Q: What does LDA on r2SCAN+rVV10 geometries give for a freestanding HfO2 membrane with (111) faces and 8 cation layers, derived from the polar oIII polymorph (Pca2_1) (polar axis c, in-plane lattice relaxed, with areas as cut, bare) (remark: not checked against measurements; includes the effect of the field from its faces' net charge)?
A: The slab energy in excess of the bulk crystal divided by the total area of both surfaces is 1.735 J/m^2 and the energy with respect to the bulk monoclinic (P21/c) phase is 352.6 meV per cation.

Task: estimate the B2GP-PLYP-D3(BJ)//ωB97X-D3(BJ) result for the gas-phase dissociative electron attachment e⁻ + TiCl2(OMe)2 → TiCl(OMe)2 + Cl⁻ (remark: not checked against measurements).
Answer: thermochemical onset at 0 K 0.75 eV

Q: What does rev-vdW-DF2 with HSE06 band edges give for cerium on the germanium site in rutile germanium(IV) oxide (with the pure elements as reservoirs) (remark: not checked against measurements)?
A: The formation energy with the Fermi level at midgap is -1.52 eV and the most stable charge state with the Fermi level at midgap is 0.00 e.

Task: estimate the DFT-PBEsol result for wurtzite-structure AlN ((0001) film at -3% biaxial strain) (remark: not checked against measurements).
Answer: longitudinal bulk acoustic wave velocity along the c axis, open circuit 11.57 km s⁻¹

Q: What does r2SCAN on r2SCAN+rVV10 geometries give for a C atom (bonded to 3 H and N; one of 2 alike) of intact adsorbed HNMe2 on clean Rh(111) surface (coverage 1.01 per nm²)?
A: The Bader effective charge of carbon in the ground state is 0.31 e, the atoms-in-molecules (AIM) charge on C with the core vacancy present and its charge counted is -0.80 e and the ΔN_Bader of the adsorbate (core-hole state minus ground state, overestimates charge transfer) is 0.40.

Task: estimate the LAK on r2SCAN geometries result for ZnO (P63mc) with Nb on 6.25% of the Zn sites (2.6×10²¹ cm⁻³) (periodic array of neutral dopants, at the undoped r2SCAN lattice, no spin-orbit coupling) (remark: not checked against measurements; one dopant per cell can't show mixed charge states).
Answer: number of conduction electrons per impurity atom 1

Q: What does CCSD(T)//ωB97X-D3(BJ) give for the gas-phase dissociation MoCl4I → MoCl4 + I (remark: not checked against measurements; some of this molecule's thresholds have a large triples correction)?
A: The energy required to break the bond at T = 0 K is 0.64 eV.

Q: What does r2SCAN+rVV10 give for the reaction Si-CH3 + HBr → Si-Br + CH4 of one molecule with one Si-CH3 bond in OSG network (SiCOH) of composition Si27C18O45H54 with 1.5 silicon atoms per CH3 group (at one 1.83 Å bond picked for a low transition state, with the attacked Si bonded to 3 O and 1 C, and the leaving C to 3 H and 1 Si at angles of 110°, 110° and 113° to the bond, in the product) (remark: the glass is a bond-switching model)?
A: The Bader charge on the attacked Si atom is 3.16 e and the net Bader charge on the reacting molecule's Br is -0.70 e.

Task: estimate the harmonic transition-state theory on RPBE//rev-vdW-DF2 result for the reaction Mo((CH3)3CN)2(N(CH3)2)* → Mo((CH3)3CN)(N(CH3)2)* + (CH3)3CN* on Mo(321) (remark: a ligand is bound by another atom than usual).
Answer: log10 of the reverse rate constant in s⁻¹ at 300 °C, per site at unit coverages -4.4

Task: estimate the DFT (r2SCAN) result for a Zn atom (bonded to 3 O; to 4 O without the defect; 3.20 Å from the defect) at interstitial H (charge -1; as a hydroxyl; nearest metals Ga at 2.7 Å, Zn at 2.7 Å, In at 2.9 Å, In at 2.9 Å and In at 3.1 Å) in amorphous In-Ga-Zn oxide (In:Ga:Zn = 2:2:1) (remark: such values missed their lab check; a learned potential made the glass; metals trap two of the electrons, and in HSE06 such forms are almost never as stable as charge +1).
Answer: QCC C_Q for Zn-67 18.7 MHz and electric field gradient asymmetry parameter 0.43

Q: What does RPBE give for the (314) twin boundary in C11b MoSi2 (remark: not checked against measurements)?
A: The work of separation into two free surfaces is 2.44 J/m^2.

Q: What does DFT (r2SCAN) give for a vacancy–F defect pair (V_{Si}–F_{O}) in low quartz (silicon(IV) oxide) (charge -1)?
A: The net atomic charge from Bader analysis for one O atom 1.9 Å from the center of the defect is -1.59 e, the net atomic charge from Bader analysis for one O atom 2.3 Å from the center of the defect is -0.76 e, the net atomic charge from Bader analysis for one O atom 2.6 Å from the center of the defect is -0.84 e, the net atomic charge from Bader analysis for one Si atom 2.7 Å from the center of the defect is 3.19 e, the net atomic charge from Bader analysis for one Si atom 2.8 Å from the center of the defect is 3.24 e and the 2-atom average of the O net atomic charge (Bader) at 2.9 Å from the defect center is -1.62 e.